First-principles data

SnCdCu₂S₃Se in Cm, No. 8, Bi incorporated on the Sn sublattice, 1 in 4; HSE (remark: doubtful: a hybrid seldom loses a moment, so this one has probably kept a false state from its start); theoretical maximum bandgap in the neighbourhood of the Fermi energy 0.773 eV; theoretical HOMO-LUMO gap 0.000 eV; total spin moment per cell 0.000 μB; maximum atom-resolved spin moment 0.000 μB
ordered Hg₀.₃₇₅Zn₀.₆₂₅S₀.₁₂₅Se₀.₈₇₅ in Pm, No. 6; HSE; theoretical maximum bandgap in the neighbourhood of the Fermi energy 1.194 eV; theoretical HOMO-LUMO gap 1.194 eV
CaTi2O4-type Al₂MgO₄; DSH; theoretical maximum bandgap in the neighbourhood of the Fermi energy 9.021 eV; theoretical HOMO-LUMO gap 9.021 eV
H₃Sn₂PCO₃Cl₂ in P1̄, No. 2; HSE; theoretical maximum bandgap in the neighbourhood of the Fermi energy 4.285 eV; theoretical HOMO-LUMO gap 4.285 eV
CdSb₆S₈I₄ in P1̄, No. 2, neutral antisite Cd on the I sublattice (3-fold site), 38-atom cell; HSE; theoretical maximum bandgap in the neighbourhood of the Fermi energy 1.002 eV; theoretical HOMO-LUMO gap 0.000 eV
Si₂CN₄ in Aea2, No. 41, Rh incorporated on the Si sublattice, 6.25% Rh; GGA-PBEsol (remark: doubtful); theoretical maximum bandgap in the neighbourhood of the Fermi energy 1.322 eV
ZnN₂F₂ in C2/m, No. 12; DSH; theoretical maximum bandgap in the neighbourhood of the Fermi energy 11.52 eV; theoretical HOMO-LUMO gap 11.52 eV
Ga₂In₅P₅As₂ in Imm2, No. 44, neutral In vacancy (site 4 of 5), 28-atom cell; LAK; theoretical maximum bandgap in the neighbourhood of the Fermi energy 1.073 eV; theoretical HOMO-LUMO gap 0.000 eV
Al₂Ga₂N₃P in Cmm2, No. 35, neutral antisite Al on the Ga sublattice, 32-atom cell; HSE; theoretical maximum bandgap in the neighbourhood of the Fermi energy 0.805 eV; theoretical HOMO-LUMO gap 0.805 eV
Y₃PO₃ in P1̄, No. 2, neutral interstitial O, 28-atom cell; DSH; theoretical maximum bandgap in the neighbourhood of the Fermi energy 2.469 eV; theoretical HOMO-LUMO gap 2.469 eV
ordered Ga₀.₂₅Al₀.₇₅P₀.₂₅As₀.₇₅ in Amm2, No. 38; SCAN; theoretical maximum bandgap in the neighbourhood of the Fermi energy 1.509 eV; theoretical HOMO-LUMO gap 1.509 eV
Zn₂CdMg₃Te₆ in Cm, No. 8, neutral Mg vacancy (site 1 of 3), 36-atom cell; HSE; theoretical maximum bandgap in the neighbourhood of the Fermi energy 2.195 eV; theoretical HOMO-LUMO gap 0.000 eV